{"formula": "CuAg5", "sg": "P-3m1, no. 164", "xc": "EAM (force field)", "remark": "without LO-TO splitting", "highest Γ-point phonon frequency [cm⁻¹]": 199}
{"formula": "CoMn3", "sg": "Fm-3m, no. 225", "xc": "PET-OMat-S (machine-learned potential)", "remark": "without LO-TO splitting", "highest Γ-point phonon frequency [cm⁻¹]": 244}
{"formula": "Al2Ni3PdHf2", "sg": "P3m1, no. 156", "xc": "DFT (PBEsol)", "remark": "without LO-TO splitting", "highest Γ-point phonon frequency [cm⁻¹]": 355}
{"formula": "CuFrF3", "sg": "I4/mcm, no. 140", "xc": "PET-MAD-S 1.6 (machine-learned potential)", "remark": "without LO-TO splitting", "highest Γ-point phonon frequency [cm⁻¹]": 534}